Compound  Symmetry  System  Theory  Remark  Result
N-on-O substitutional defect near the amorphous Al$_{2}$O$_{3}$/amorphous In$_{3}$GaZn$_{2}$O$_{8}$ heterointerface  -  0.2 Å into the amorphous Al2O3 from interface 1, at a site bonded to 3 Al  HISS  one site in one model; not converged with the cell's size; the same calculation in HSE06 missed its lab check  U_eff = E(q+1) + E(q−1) − 2E(q) at q = +1 -0.09 eV
a-Ga$_{2}$O$_{3}$  -  Ga atom (bonded to 4 O; 2.85 Å from the defect) at interstitial H (charge -1; as H on metal; nearest metals Ga at 1.5 Å, Ga at 2.5 Å, Ga at 2.8 Å, Ga at 3.2 Å and Ga at 3.4 Å)  r2SCAN meta-GGA  such values missed their lab check; a learned potential made the glass; usually not the lowest form at this charge  ⁷¹Ga quadrupole coupling C_Q (eQV_zz/h) 32.6 MHz; electric-field-gradient (EFG) asymmetry η 0.43
chlorine-terminated Ge(001)-2×1 surface  -  reaction SiH2Cl2(g) + Cl* → H* + SiHCl3(g) (exchange with a surface group; the two bonds swap partners) at a surface Sn atom next to Ge, 2.56 nm² cell  transition-state theory on HSE06-D3(BJ)//r²SCAN+rVV10  not checked against measurements  base-10 logarithm of the per-site rate (s⁻¹, per free site) of barrier crossing from the gas at 1 Torr and 300 °C -7.6; base-10 logarithm of the per-site rate (s⁻¹, per free site) of barrier crossing from the gas at 1 Torr and 400 °C -6.3; base-10 logarithm of the per-site rate (s⁻¹, per free site) of barrier crossing from the gas at 1 Torr and 500 °C -5.4; log10 of the rate constant in s⁻¹ from the adsorbed state at 300 °C 1.2; log10 of the rate constant in s⁻¹ from the adsorbed state at 400 °C 2.8; log10 of the rate constant in s⁻¹ from the adsorbed state at 500 °C 3.9
HCl adsorbed on Si-terminated PtSi(011) (axes b < a < c) precovered with 6.3 Cl per nm²  -  1.58 nm² cell  RPBE//rev-vdW-DF2  the same calculation in rev-vdW-DF2 missed its lab check on clean surfaces  adsorption energy E$_{ads}$ (negative = bound) 0.02 eV; change in adsorbate binding energy from the clean surface (positive = weakened, negative = strengthened) -0.03 eV
monoclinic ZrO2  P21/c  Nb on Zr's site next to Sr on Zr's site, charge -2, spin 1/2, about C1 symmetry, nucleus: Sr with 7 O at 2.29 to 2.48 Å, part of the defect, 3.34 Å from the atom with the most spin  HSE06 hybrid DFT  the isotropic part lacks core polarization  isotropic ⁸⁷Sr hyperfine coupling constant -0.31 MHz; dipolar hyperfine coupling constant T of ⁸⁷Sr (A∥ = a$_{iso}$ + 2T) -0.12 MHz
amorphous indium gallium oxide with an atomic In:Ga ratio of 2:1  -  O atom (bonded to 2 In and 1 Ga at 1.92 to 2.15 Å), defect-free, quenched sample 5  r²SCAN with semicore states  such values missed their lab check; a learned potential made the glass  ¹⁷O quadrupole coupling constant (C_Q) 3.89 MHz
C on Si's site with added H near the interface of SiO2 on the polar faces of 4H-SiC  -  3.8 Å into the 4H-SiC from interface 2, the C face, (000-1), of 4H-SiC against SiO2  HSE06 hybrid DFT  one site in one model; not checked against measurements  energy gain on capture of a neutral H atom from vacuum (Fermi level at the 4H-SiC conduction-band minimum, positive if exothermic) 2.31 eV
hydroxylated (0001) surface of hexagonal La$_{2}$O$_{3}$ with 10.0 OH groups per nm²  -  reaction O-H* + InMe3 → O-InMe2* + CH4 (first ligand exchange), 1.20 nm² cell  r²SCAN+rVV10  -  transition-state interatomic distance of the H–C bond made in the reaction 1.75 angstrom; transition-state interatomic distance of the In–O bond made in the reaction 2.20 angstrom; transition-state interatomic distance of the O–H bond broken in the reaction 1.04 angstrom; transition-state interatomic distance of the In–C bond broken in the reaction 2.75 angstrom; lower bound on ν$_{imag}$ at the transition state 123 cm^-1
bare (111)-oriented Ir  -  band of the rock of CH2 bonded to C and Ir (mixed with the rock of CH3 bonded to C; one mode per cell) at the reacting site before the step ZnEt* → Zn* + Et* (earlier: ZnEt2 dissociates at its bond to Et), 1.0 nm² cell  rev-vdW-DF2  not checked against measurements  I$_{IR}$ per cell (E ⊥ surface) 0.0 km/mol
the gas-phase oxidative addition Mo(CO)5 + GeH4 → MoH(GeH3)(CO)5  -  -  r²SCAN-D4 on a saddle from the learned potential OrbMol-v2  not checked against measurements; DFT didn't confirm this saddle  TS electronic energy relative to the isolated reactants (singlet surface, step 2 of 2) 190.6 kJ mol⁻¹
interstitial H near the a-La$_{2}$O$_{3}$/a-SiO$_{2}$ interface  -  1.6 Å into the amorphous La2O3 from interface 2, bonded to 1 La + 1 O at charge +1, bonded to 3 La at charge -1  r2SCAN meta-GGA  one site in one model; shallow levels aren't counted  preferred charge state for a Fermi level at the valence band top of amorphous La$_{2}$O$_{3}$ 1 e; charge state of lowest formation energy at the conduction band minimum of amorphous La$_{2}$O$_{3}$ -1 e
reaction H2* → 2 H* on Si-terminated Mo3Si(110) precovered with 17.7 H per nm²  -  1.35 nm² cell  harmonic transition-state theory on optB88-vdW//rev-vdW-DF2  the same calculation in rev-vdW-DF2 missed its lab check on clean surfaces' barriers; an adsorbed state may be short-lived; the layer rearranges into a higher form than its reference, and a lower one may exist; the search may have missed a lower arrangement of the layer  log10 of the forward rate constant in s⁻¹ at 200 °C 7.1; log10 of the forward rate constant in s⁻¹ at 300 °C 8.2; log10 of the forward rate constant in s⁻¹ at 400 °C 8.9
180-degree domain wall lying in (100) in ferroelectric Pca21 Hf$_{0.5}$Zr$_{0.5}$O$_{2}$  -  with the tetragonal pattern kept and the polar layers shifted by half a cell, cations ordered in planes that alternate along c, at -3% biaxial strain across the polar axis  HSE06 on r²SCAN+rVV10 geometries  not checked against measurements  areal energy barrier for the whole domain wall to move by one step, oxygen not leaving its cation tetrahedron 4.0 mJ/m²
vacancy-compensated Ga-doped ZrO$_{2}$ (monoclinic, P21/c) with 6.25% Ga on cation sites and 1.56% vacancies on O sites  -  clamped to the polar phase's (111) plane at +2% biaxial strain, in its own lowest orientation, one quasi-random Zr30Ga2O63 cell  r2SCAN meta-GGA  not checked against measurements  energy relative to the polar o-phase (Pca2_1) film 4.2 meV per formula unit
HfSiO4  I41/amd  Si on Hf's site next to a vacancy of O, charge -1, spin 1/2, about C1 symmetry, nucleus: O with 2 Si at 1.67 to 1.76 Å and 1 Hf at 2.23 Å, 1.76 Å from the atom with the most spin  r²SCAN on HSE06 geometries  -  eQV_zz/h at the ¹⁷O nucleus 4.19 MHz; net spin within the atom's Voronoi cell 0.024 electrons
a-In-Hf-O (In:Hf = 5:1) containing an H_i defect  -  155-atom sample no. 3  HSE06 (relaxed in HSE06) + transition-state theory with r²SCAN prefactors  a learned potential made the glass; the activation energy is too high, to judge by measurements on In-Ga-Zn oxides  log10 of the defect diffusion coefficient in cm²/s for charge state +1 at 100 °C -16.8; log10 of the defect diffusion coefficient in cm²/s for charge state +1 at 200 °C -13.6; log10 of the defect diffusion coefficient in cm²/s for charge state +1 at 300 °C -11.4; log10 of the defect diffusion coefficient in cm²/s for charge state +1 at 400 °C -9.9
tetragonal hafnium oxide  -  substitutional Ca on the Hf site (Ca$_{Hf}$), with the pure elements as reservoirs  HSE06 hybrid DFT  a hybrid suits this metal reservoir poorly; not checked against measurements  ΔE$_{f}$(q = 0) with the Fermi energy at the VBM 5.94 eV
gas-phase dissociation Hf(NMe2)3(O2CH) → Hf(NMe2)3 + O2CH  -  -  ωB97M-V//ωB97X-D3(BJ)  not checked against measurements  dissociation energy at 0 K 6.05 eV
reaction HfH(cyclo[CCHCHCHCH])Cp(NH)* → HfH(cyclo[CCHCHCHCH])(NH)* + (Cp)* on Hf/N-terminated HfN(100)  -  -  r²SCAN+rVV10//rev-vdW-DF2  the same calculation in rev-vdW-DF2 missed its lab check; the saddle has no imaginary mode on a rigid slab; the barrier may be too low, as DFT didn't follow the whole path  activation barrier relative to the adsorbed reactant 0.89 eV
Ge(100)-(2×1), with one OH and one H on each dimer, and every OH on the same side of the row  -  Cl atom (bonded to Hf; one of 4 alike) of intact adsorbed HfCl4, coverage 0.78 per nm²  r²SCAN ΔSCF on r²SCAN+rVV10 geometries  not checked against measurements; at best metastable, as a reacted form is lower  Cl 2p3/2 core-level shift (CLS) from the line of Cl bound to Hf in gas-phase HfCl$_{4}$ -3.10 eV; ΔBE_initial(Cl 2p3/2) vs. Cl bonded to Hf in HfCl$_{4}$(g) -1.76 eV; screening contribution to the Cl 2p3/2 binding energy shift with respect to Cl bound to Hf in gaseous HfCl$_{4}$ -1.34 eV
amorphous indium gallium oxide with an atomic In:Ga ratio of 3:1  -  O atom (of a hydroxyl; neighbours In at 2.16 Å (which has 5 O), In at 2.36 Å (7 O), In at 2.47 Å (6 O); H at 0.979 Å; 0.98 Å from the defect) at interstitial H (charge +1; as a hydroxyl; nearest metals In at 2.7 Å, In at 2.7 Å, In at 2.8 Å, In at 2.9 Å and In at 3.0 Å)  LAK with a full core hole on r²SCAN geometries  such values missed their lab check; a learned potential made the glass; includes a lasting rearrangement of the glass  oxygen K-edge absorption threshold shift ΔE relative to the same atom in the absence of the defect 1.88 eV; defect-induced shift of the same atom's O K-edge absorption centroid 1.11 eV
SiC  P63mc  interstitial He at the Si core of the basal 90° Shockley partial, 4H polytype, Burgers vector 1/3⟨1-100⟩, line along ⟨11-20⟩, glide plane (0001), core structure: glide set, with the double-period reconstruction, one defect per 12.3 Å of line  HSE06 on r²SCAN geometries  not checked against measurements  stable q (core site, E$_{F}$ − E$_{V}$ = E$_{g}$/2) 0.00 e; most stable charge state in the bulk with the Fermi level at mid-gap 0.00 e
sinoite (disilicon dinitride oxide)  -  substitutional vanadium on the Si site, charge -1, spin 1, about C1 symmetry, nucleus: Si with 1 O at 1.63 Å and 3 N at 1.67 to 1.74 Å, 3.02 Å from the atom with the most spin  r²SCAN on HSE06 geometries  the isotropic part lacks core polarization  A$_{iso}$(²⁹Si) -13.7 MHz; axial spin-dipolar term b of the ²⁹Si A-tensor (A∥ = a$_{iso}$ + 2b) -0.92 MHz
gaseous MgBr(NH2)  -  name: amidobromomagnesium  binary-encounter-Bethe (BEB) theory on G0W0 levels//ωB97X-D3(BJ)  not checked against measurements  10 eV total electron ionisation (EI) cross-section 0.102 Å²; 12 eV total electron ionisation (EI) cross-section 0.867 Å²; 15 eV total electron ionisation (EI) cross-section 2.65 Å²; 20 eV total electron ionisation (EI) cross-section 5.19 Å²; 30 eV total electron ionisation (EI) cross-section 8.14 Å²; 50 eV total electron ionisation (EI) cross-section 10.0 Å²